DFT results

Crystal; Space group; System; Theory; Remark; Result; observed
SrPtSe6; P-1; -; PBEsol; doubtful; "mean electronic relative permittivity 13.96; long-wavelength refractive index (mean over directions) 3.737"; -
BaMgPO4F; #15; -; SevenNet-0+D3(BJ) (machine-learned potential); without LO-TO splitting; top optical phonon 993 cm⁻¹; -
TiNbSn2As2; #99; -; HISS; without LO-TO splitting; top optical phonon 303 cm⁻¹; -
SiGe; #166; -; PET-OMat-S (machine-learned potential); -; lowest optical phonon at the zone centre (negative if imaginary) 53.28 cm⁻¹; -
In3AlAs4; #156; biaxially strained by +0.75% in the (0001) plane; r2SCAN; without LO-TO splitting; top optical phonon 351 cm⁻¹; -
Hf3ZrAl2; #164; in the Hf3NbAl2 lattice; HSE06; -; density of states within about 0.2 eV of the Fermi level 0.609 states/eV per atom; -
zinc blende cadmium(II) telluride; -; at 1 GPa; PBEsol; -; calculated smallest direct gap 0.712 eV; CdTe (zinc blende, F-43m) at ambient pressure: band gap = 1.5 eV
Ag8TeSe3; #1; -; PET-OMAD-S+D3(BJ) (machine-learned potential); doubtful: it relaxed to a cell whose proportions differ from the given one's by over 8%; "transverse speed of sound in a polycrystal 1.361 km/s; elastic Debye temperature 173.2 K"; -
Bi4SeTe5; #166; +0.8% axial strain in the [1-100] direction; rVV10; without LO-TO splitting; top optical phonon 138 cm⁻¹; -
KCoTe2; #160; in the KCoSe2 lattice; r2SCAN; -; "mean distance to the nearest neighbour 2.649 Å; mean distance from the Te site to its 3 nearest neighbours 2.481 Å"; -
FrRbK2OBr2; #107; -; PBEsol; -; energy of formation -1.52 eV per atom; -
Al2BP2As; #156; -; rMS-RPBEl; -; energy of formation -0.34 eV per atom; -
CuAgB2S4; #82; biaxially strained by +1.2% in the (100) plane; HSE06; -; volume 15.4 Å³ per atom; -
MoAl2; #65; in the TaAl2 lattice; r2SCAN; without LO-TO splitting; top optical phonon 362 cm⁻¹; -
Cu2SiS3; #36; (010) plane strained biaxially by +2.25%, remaining dimensions unchanged; PBEsol; without LO-TO splitting; top optical phonon 516 cm⁻¹; -
Nb2Ru; #164; -; HSE06; -; lowest optical phonon at the zone centre (negative if imaginary) 183.7 cm⁻¹; -
TiPt6Pd; #123; at 15 GPa; EAM (force field); -; volume 14.4 Å³ per atom; -
NiAuAl2; #156; -; optB88-vdW; -; "density of states within about 0.2 eV of the Fermi level 0.460 states/eV per atom; mean Fermi velocity 5.876 10⁵ m/s"; -
Hf6Sc2In; Immm; -; rev-vdW-DF2; doubtful: it includes the strain energy of another functional's geometry; energy of mixing from Sc8In and Hf8In in the I4/mmm structure -2.317 meV/atom; -
CsBaF3; R3c; on the lattice of FrBaF3; PBE0+SOC; -; calculated smallest direct gap 8.205 eV; -
Cu3TaS2Te2; #35; -; HSE12s; -; calculated smallest direct gap 2.413 eV; -
Zr2SSeTe2; #160; -; rVV10; -; energy of formation -1.05 eV per atom; -
KTl2TaO4; Cm; -1.5% biaxial strain in the (001) plane, other dimensions held; r2SCAN; -; "lowest optical phonon at the zone centre (negative if imaginary) 26.47 cm⁻¹; mean electronic relative permittivity 3.979; long-wavelength refractive index (mean over directions) 1.995"; -
Sr2Au; I4/mmm; -; PBEsol; -; "lowest optical phonon at the zone centre (negative if imaginary) 67.80 cm⁻¹; resistivity from phonons at 300 K (in the basal plane) 18.13 μΩ cm; resistivity from phonons at 300 K (along c) 16.62 μΩ cm; electron-phonon coupling constant λ 0.275; electrons' mean free path at 300 K 9.558 nm"; -